Calculated properties

Fe1 Hf1 Si1 (P-62m) / r2SCAN meta-GGA / minimum iron–silicon bond distance d$_{min}$: 2.41 angstrom / minimum hafnium–silicon bond distance d$_{min}$: 2.67 angstrom
AgAuSe (Cc) / r²SCAN+rVV10 / volume: 24.7 Å³/atom
BaIrO4 (P-1) / HSE06 hybrid DFT / theoretical minimum direct band gap: 1.81 eV
Cl6 K1 Sr1 U1 (P-31c) / r²SCAN+U / energy above the hull (EAH): 55 meV atom⁻¹ / mass density: 3.08 g/cc
Ag1 Sb1 Yb1 (Pnma) / r2SCAN meta-GGA / colour parameter L*: 72 / colour parameter a*: -1 / b* value: -5 / CIELAB chroma C*: 6
Tl3Sm2ErSe6 (C2/m) / r²SCAN+rVV10 shifted to the HSE06 gap / static index of refraction (electronic only): 2.74 / optical dielectric constant: 7.53 / optical constant n at 589 nm: 3.01 / Δn(λ → ∞): 0.074 / refractive-index anisotropy at 589 nm: 0.096 / direct absorption onset at α = 1 μm⁻¹: 2.74 eV
Cu1 Ir1 Ti2 (Cmcm), 193Ir Mössbauer resonance / r2SCAN meta-GGA / δ(Ir) relative to metallic Ir: 2.20 mm/s
Au2 Nb1 Ni3 (Cmmm) / r2SCAN meta-GGA / colour parameter L*: 83 / colour parameter a*: -1 / b* value: -3 / CIELAB chroma C*: 3
Bi1 Pd4 Se1 (Imma) / r2SCAN meta-GGA / V$_{zz}$ at the Bi nucleus: -30.4 ×10²¹ V/m² / (V$_{xx}$ − V$_{yy}$)/V$_{zz}$ at the Bi site: 0.74 / magnitude of e²qQ/h at the Bi site: 311 MHz / position of the highest-frequency peak in the bismuth NQR spectrum: 49.4 MHz / V$_{zz}$ at the Se nucleus: -12.8 ×10²¹ V/m² / (V$_{xx}$ − V$_{yy}$)/V$_{zz}$ at the Se site: 0.02
Co2 Ni7 (P-31m) / r2SCAN meta-GGA / plasma energy ħω_p: 6.32 eV / root-mean-square Fermi velocity: 4.09 ×10⁵ m/s / ρλ: 7.53 ×10⁻¹⁶ Ω m² / lowest plasma frequency ω$_p$: 6.00 eV / ω$_p$,max: 6.48 eV / product of resistivity and electron mean free path along the most favourable axis: 6.75 ×10⁻¹⁶ Ω m²
Au5 Cu1 Si1 (P4/mmm) / r2SCAN meta-GGA / average atomic basin volume of copper from Bader analysis: 11.9 Å3 / average atomic basin volume of gold from Bader analysis: 19.2 Å3 / average atomic basin volume of silicon from Bader analysis: 10.4 Å3
C1 Co2 Ge1 Sn1 Y2 (Cm) / r2SCAN meta-GGA / elastic constant C$_{46}$: 5.8 GPa